Calculated properties

HSE06 hybrid DFT predicts that arsenic on the phosphorus site (8-fold site) in Rh4Y2MgP3 (space group C222, no. 21) (1 in every 9 substituted) (remark: doubtful: it includes the strain energy of another functional's geometry) has a substitution energy of 0.0 eV.